Q: What does r²SCAN+rVV10 give for an isolated slab with 5 metal-atom layers built from bulk P21/c ZrO$_2$ in the (111) orientation (oxygen replaced with nitrogen on both faces, 1 × (3 out, 2 in) per face per 49 Å² cell) (remark: not checked against measurements)?
A: The surface stress along the cell's 7.33 Å edge (positive if tensile) is 5.52 N/m, the surface stress perpendicular to the cell's 7.33 Å edge (positive if tensile) is 1.35 N/m and the magnitude of the shear surface stress along the cell's 7.33 Å edge is 0.26 N/m.